compound & theory & result \\
\hline
+0.32%-strained Si with Ga concentration 2×10¹³ cm⁻³ & effective-mass theory with HSE06 parameters and dopant level & binding energy 46.2 meV \\
GaAs with 2×10¹³ cm⁻³ Ge at +0.6% strain & effective-mass theory with HSE06 parameters and dopant level & binding energy 25.9 meV; rms radius 3.67 nm \\
Si doped with 1×10¹⁵ cm⁻³ Bi & VASP (r2SCAN) & binding energy 56.6 meV; freeze-out temperature 80.4 K \\
GaP doped with zinc to 1×10¹⁶ cm⁻³ and strained by +0.6% & VASP (r2SCAN) & binding energy 52.6 meV; rms radius 2.16 nm; freeze-out temperature 125 K \\
GaP doped with cadmium to 3×10¹⁶ cm⁻³ and strained by +0.6% & VASP (PBEsol) & binding energy 57.5 meV; rms radius 2.03 nm; freeze-out temperature 158 K \\
GaP doped with magnesium to 2×10¹⁶ cm⁻³ and strained by +0.43% & effective-mass theory with HSE06 parameters and dopant level & binding energy 45.3 meV \\
+0.44%-strained Si with B concentration 1×10¹³ cm⁻³ & VASP (PBEsol) & binding energy 34.5 meV; rms radius 3.03 nm; freeze-out temperature 41.5 K \\
C-doped InP (4×10¹³ cm⁻³) under +0.6% strain & effective-mass theory with HSE06 parameters and dopant level & binding energy 35.8 meV \\
Cd-doped InP (1×10¹⁵ cm⁻³) under +0.33% strain & VASP (r2SCAN) & binding energy 45.5 meV; rms radius 2.34 nm; freeze-out temperature 80.8 K \\
Be-doped GaP (1×10¹⁵ cm⁻³) under +0.39% strain & VASP (r2SCAN) & binding energy 47.2 meV; rms radius 2.41 nm \\
+0.6%-strained Si with Al concentration 4×10¹³ cm⁻³ & VASP (r2SCAN) & binding energy 37.5 meV; rms radius 2.80 nm \\
Cd-doped GaAs (1×10¹³ cm⁻³) under +0.6% strain & VASP (r2SCAN) & binding energy 23.6 meV; rms radius 3.99 nm; freeze-out temperature 31.7 K \\